DFT results

formula & space group & system & functional & computed bandgap [eV] \\
\hline
MgCd$_{2}$Te$_{3}$ & Cmc2$_{1}$, #36 & (110) facet, 4.5 Å film & HSE06 & 3.3 \\
Na$_{3}$Ba$_{3}$AsSb$_{2}$ & - & (10$\bar{1}$0) thin film, about 7 Å thick (on the ordered crystal's own axes), with Sr for the outermost Ba & HSE06 & 0.5 \\
BaSr$_{8}$Ca$_{4}$ & I4/m, #87 & (100) facet, 22.1 Å film & HSE03 & 0.0 \\
Mn5Co6Si & Immm & (001) surface, 17.8 Å film & r2SCAN & 0.0 \\